Calculated properties

Q: What does hybrid DFT (HSE06) give for gallium-site ruthenium (RuGa) in ordered Ga0.25Al0.75P [P-43m, No. 215] (an ordered alloy) (remark: less sure for a partly filled d or f shell)?
A: The trap level Et − Ev (+/0) is 1.01 eV, the trap depth Ec − Et (+/0) is 1.29 eV, the trap level Et − Ev (0/-) is 1.71 eV and the trap depth Ec − Et (0/-) is 0.60 eV.

Task: estimate the DFT (r2SCAN) result for an extra Be atom in fluorosilicate glass (SiOF) with 7% F (mean over cells' lowest sites) (remark: not checked against measurements; the glass is a bond-switching model).
Answer: trap level Et − Ev (2+/0) 2.87 eV

Q: What does hybrid DFT (HSE06) give for Mo-site Fe paired with a neighbouring Te vacancy in free-standing ML 2H-MoTe2 (remark: such values missed their lab check)?
A: The trap level Et − Ev (+/0) is 0.21 eV, the trap depth Ec − Et (+/0) is 1.36 eV, the (+1/0) charge transition level relative to the vacuum level is -5.00 eV, the trap level Et − Ev (0/-) is 0.76 eV, the trap depth Ec − Et (0/-) is 0.81 eV and the (0/-1) charge transition level relative to the vacuum level is -4.46 eV.

Task: estimate the DD-r²SCAN result for a complex of oxygen-site fluorine and a missing lanthanum atom (FO–VLa) in rhombohedral perovskite lanthanum aluminate (in its lowest form at each charge) (remark: not checked against measurements).
Answer: trap level Et − Ev (-/2-) 1.09 eV